compound	case	theory	remark	result
polar orthorhombic (Pca21) HfO2 with La on 12.5% of the cation sites and compensating vacancies on 3.12% of the O sites, with the dopants filling adjacent cation planes in turn, normal to the polar phase's b axis	stress-free, Hf28La4O62 cell, single domain, axis 1 the long one and 3 along the polarization as counted from fluorite	HSE06	not checked against measurements	piezoelectric constant e33 -1.43 C/m²; piezoelectric constant e31 -1.71 C/m²; piezoelectric constant e32 -1.49 C/m²; piezoelectric constant e15 -0.39 C/m²; piezoelectric constant e24 0.31 C/m²
wurtzite ZnO doped with 8.33% Cd on the cation sites	(0001) layer biaxially strained by -3%, one quasi-random Zn<sub>44</sub>Cd<sub>4</sub>O<sub>48</sub> structure, one polar domain	LDA	not checked against measurements; the gap is narrow, which makes responses unsure	piezoelectric constant e33 1.04 C/m²; piezoelectric constant e31 -0.90 C/m²; piezoelectric constant e15 -0.67 C/m²; piezoelectric constant e31,f of a clamped film -1.39 C/m²
polar orthorhombic (Pca21) HfO2 with Al on 6.25% of the cation sites and H on 3.12% of the anion sites	stress-free, one quasi-random Hf30Al2O62H2 cell, single domain, axis 1 the long one and 3 along the polarization as counted from fluorite	PBEsol	not checked against measurements	piezoelectric constant e33 -1.65 C/m²; piezoelectric constant e31 -1.76 C/m²; piezoelectric constant e32 -1.53 C/m²; piezoelectric constant e15 -0.31 C/m²; piezoelectric constant e24 0.66 C/m²
wurtzite-type GaN with calcium substituted on 12.5% and germanium on 12.5% of the cation sites	single-domain, fully relaxed Ga<sub>36</sub>Ca<sub>6</sub>Ge<sub>6</sub>N<sub>48</sub> supercell, one special quasi-random structure	HSE06	not checked against measurements	piezoelectric constant e33 0.83 C/m²; piezoelectric constant e31 -0.38 C/m²; piezoelectric constant e15 -0.30 C/m²; piezoelectric constant e31,f of a clamped film -0.64 C/m²
polar orthorhombic (Pca21) Hf0.5Zr0.5O2 with Y on 6.25% of the cation sites and H on 3.12% of the anion sites	stress-free, one quasi-random Hf15Zr15Y2O62H2 cell, single domain, axis 1 the long one and 3 along the polarization as counted from fluorite	LDA	not checked against measurements	piezoelectric constant e33 -1.55 C/m²; piezoelectric constant e31 -1.02 C/m²; piezoelectric constant e32 -1.46 C/m²; piezoelectric constant e15 -0.11 C/m²; piezoelectric constant e24 0.70 C/m²
polar orthorhombic (Pca21) HfO2 with Sr on 3.12% of the cation sites and Nb on 6.25% of the cation sites	stress-free, one quasi-random Hf29Nb2SrO64 cell, single domain, axis 1 the long one and 3 along the polarization as counted from fluorite	r²SCAN+rVV10	not checked against measurements	piezoelectric constant e33 -1.42 C/m²; piezoelectric constant e31 -1.77 C/m²; piezoelectric constant e32 -1.51 C/m²; piezoelectric constant e15 -0.22 C/m²; piezoelectric constant e24 0.72 C/m²
polar orthorhombic (Pca21) Hf0.5Zr0.5O2 with S on 1.56% of the anion sites	stress-free, one quasi-random Hf16Zr16O63S cell, single domain, axis 1 the long one and 3 along the polarization as counted from fluorite	HSE06	not checked against measurements	piezoelectric constant e33 -1.46 C/m²; piezoelectric constant e31 -1.93 C/m²; piezoelectric constant e32 -1.64 C/m²; piezoelectric constant e15 -0.32 C/m²; piezoelectric constant e24 0.62 C/m²
polar orthorhombic (Pca21) Hf0.5Zr0.5O2 with Sr on 6.25% of the cation sites and Ta on 12.5% of the cation sites	stress-free, one quasi-random Hf13Zr13Ta4Sr2O64 cell, single domain, axis 1 the long one and 3 along the polarization as counted from fluorite	PBEsol	not checked against measurements	piezoelectric constant e33 -1.12 C/m²; piezoelectric constant e31 -1.84 C/m²; piezoelectric constant e32 -1.80 C/m²; piezoelectric constant e15 -0.14 C/m²; piezoelectric constant e24 0.97 C/m²
tin-doped Hf<sub>0.5</sub>Zr<sub>0.5</sub>O<sub>2</sub> in the polar Pca2_1 phase, Sn on 6.25% of cation sites	(111) thin film under +2% epitaxial strain, equal biaxial, one Hf<sub>15</sub>Zr<sub>15</sub>Sn<sub>2</sub>O<sub>64</sub> SQS supercell, single-domain, Cartesian 1 along the longest lattice vector of the polar cell, 3 along +P with fluorite as the zero of polarization	LDA	not checked against measurements	piezoelectric constant e33 -1.92 C/m²; piezoelectric constant e31 -2.63 C/m²; piezoelectric constant e32 -1.95 C/m²; piezoelectric constant e15 -0.41 C/m²; piezoelectric constant e24 0.64 C/m²
Hf<sub>0.5</sub>Zr<sub>0.5</sub>O<sub>2</sub> (polar orthorhombic Pca2₁) doped with Ho on 12.5% of the cation sublattice and charge-balanced by vacancies on 3.12% of O sites	fully relaxed (zero stress), one Hf<sub>14</sub>Zr<sub>14</sub>Ho<sub>4</sub>O<sub>62</sub> SQS realization, single ferroelectric domain, Voigt axes 1 ∥ long lattice vector and 3 ∥ P counted from fluorite	HSE06	not checked against measurements; functionals disagree widely	piezoelectric constant e33 -0.47 C/m²
HfO<sub>2</sub> (polar orthorhombic, No. 29) doped with Sc on 6.25% of cation sites and H on 3.12% of anion sites	fully relaxed (zero stress), one Hf<sub>30</sub>Sc<sub>2</sub>O<sub>62</sub>H<sub>2</sub> SQS realization, single ferroelectric domain, Voigt axes 1 ∥ long lattice vector and 3 ∥ P counted from fluorite	PBEsol	not checked against measurements	piezoelectric constant e33 -1.21 C/m²; piezoelectric constant e31 -1.44 C/m²; piezoelectric constant e32 -1.36 C/m²; piezoelectric constant e15 -0.22 C/m²; piezoelectric constant e24 0.59 C/m²
yttrium- and cerium-doped Pca2_1 HfO<sub>2</sub> with the two dopants on 6.25% and 3.12% of the cation sites respectively and 1.56% of the O sites vacant for charge compensation	fully relaxed (zero stress), one Hf<sub>29</sub>Y<sub>2</sub>CeO<sub>63</sub> SQS realization, single ferroelectric domain, Voigt axes 1 ∥ long lattice vector and 3 ∥ P counted from fluorite	LDA	not checked against measurements	piezoelectric constant e33 -1.38 C/m²; piezoelectric constant e31 -0.92 C/m²; piezoelectric constant e32 -1.34 C/m²; piezoelectric constant e15 -0.06 C/m²; piezoelectric constant e24 0.70 C/m²
wurtzite-type GaN with beryllium substituted on 16.7% and germanium on 16.7% of the cation sites	single-domain, fully relaxed Ga<sub>32</sub>Be<sub>8</sub>Ge<sub>8</sub>N<sub>48</sub> supercell, one special quasi-random structure	LDA	not checked against measurements	piezoelectric constant e33 0.69 C/m²; piezoelectric constant e31 -0.37 C/m²; piezoelectric constant e15 -0.25 C/m²; piezoelectric constant e31,f of a clamped film -0.53 C/m²
Hf<sub>0.5</sub>Zr<sub>0.5</sub>O<sub>2</sub> (polar orthorhombic Pca2₁) doped with Ag on 6.25% of the cation sublattice and charge-balanced by vacancies on 4.69% of O sites	fully relaxed (zero stress), one Hf<sub>15</sub>Zr<sub>15</sub>Ag<sub>2</sub>O<sub>61</sub> SQS realization, single ferroelectric domain, Voigt axes 1 ∥ long lattice vector and 3 ∥ P counted from fluorite	LDA	not checked against measurements; functionals disagree widely	piezoelectric constant e33 -0.87 C/m²